{"compound": "Ca2AuIn8", "space_group": "P4/mmm", "system": "(100) surface", "method": "r2SCAN", "surface energy [J/m²]": 0.59}